Calculations on PbCuKN2 (P-4m2) with PBEsol yield a density of states within about 0.2 eV of the Fermi energy of 0.719 states/eV per atom.
With PW91, we obtain for rhombohedral LaFeO3 (R-3c) a magnetization M of 0.0 μB/atom. In the lab, LaFeO3 (orthorhombic perovskite, Pnma) shows a saturation moment per atom of 0.0088 μB (single crystal, in a saturating field, weak ferromagnetic moment of canted antiferromagnet, bulk).